Simulation summary

1. Ca2Ag3GaAl4 in P-4m2: DFT-r2SCAN ΔHf -0.29 eV/atom
2. lanthanum bismuth arsenide La8Bi3As3 in C2, #5: r2SCAN+rVV10 ΔHf -1.32 eV/atom
3. Pt2CeGeSi in P4/nmm, #129: DFT-r2SCAN ΔHf -1.09 eV/atom
4. VGa12Al6 intermetallic in R-3, #148: DFT-r2SCAN ΔHf 0.04 eV/atom
5. beryllium gallium telluride BeGa2Te4 in I-4, #82: r2SCAN+rVV10 ΔHf -0.41 eV/atom
6. Y8SbP3Te4 in R-3m, #166: r2SCAN+rVV10 ΔHf -1.73 eV/atom
7. potassium zirconium vanadium oxide K2ZrV2O8 in P-3, #147: DFT-r2SCAN ΔHf -2.81 eV/atom
8. CuGaAl intermetallic in F-43m, #216: DFT-r2SCAN ΔHf -0.17 eV/atom
9. lithium niobium sulfide Li2NbS3 in P-1, #2: DFT-r2SCAN ΔHf -1.36 eV/atom
10. Na3LiU3Se8 in R-3m: r2SCAN+rVV10 ΔHf -1.48 eV/atom
11. K2SnAs2O8 in P-3, #147: DFT-r2SCAN ΔHf -1.74 eV/atom
12. NbCoIr2 intermetallic in Cmcm, #63: DFT-r2SCAN ΔHf -0.48 eV/atom
13. sodium silver zirconium telluride NaAgZrTe3 in P21/m, #11: r2SCAN+rVV10 ΔHf -0.86 eV/atom
14. V4Hf2Si3C3 in C2/c, #15: DFT-r2SCAN ΔHf -0.70 eV/atom
15. SrMgCu intermetallic in C2/m, #12: DFT-r2SCAN ΔHf -0.06 eV/atom
16. C10H12CoN6O6 in C2/c: r2SCAN+rVV10 ΔHf -0.46 eV/atom
17. scandium aluminum nitride Sc2AlN in C2/c, #15: DFT-r2SCAN ΔHf -1.24 eV/atom
18. La2MnScS6 in P21/c: DFT-r2SCAN ΔHf -2.04 eV/atom
19. C12H8N6O2S in C2/c, #15: r2SCAN+rVV10 ΔHf 0.03 eV/atom
20. tungsten molybdenum nickel boride WMoNiB2 in Imm2, #44: DFT-r2SCAN ΔHf -0.48 eV/atom
21. Na2CuHgF6 in P21/c: DFT-r2SCAN ΔHf -2.22 eV/atom
22. rubidium gold telluride RbAuTe2 in P4/mbm, #127: r2SCAN+rVV10 ΔHf -0.60 eV/atom
23. calcium platinum silicide Ca3Pt4Si2 in C2/m, #12: DFT-r2SCAN ΔHf -1.02 eV/atom
24. ZrFe5 intermetallic in P6/mmm, #191: DFT-r2SCAN ΔHf -0.03 eV/atom